* In2GaSb3 [I-4m2]: PBE E_form -0.1 eV/atom
* InScO3 [P6_3/mmc, #194]: PBEsol E_form -2.6 eV/atom
* ordered Cs0.5K0.5AlF4 [P-4m2, #115], 1/1 superlattice: PBEsol E_form -3.2 eV/atom
* BiMg2Li2As [P2_1/m, #11], 2/2 superlattice: PBEsol E_form -0.5 eV/atom